When intermetallic AgAuCu₂Sn₄ (P3m1) is calculated with SevenNet-l3i5 (machine-learned potential), the wavenumber of the lowest-lying optical phonon at the Brillouin zone centre (negative if imaginary) is 42.44 cm-1.
We ran SevenNet-l3i5 (machine-learned potential) on scandium calcium zirconium oxide (Sc₂CaZrO₆) (R3) and found that its wavenumber of the lowest-lying optical phonon at the Brillouin zone centre (negative if imaginary) is 163.3 cm-1.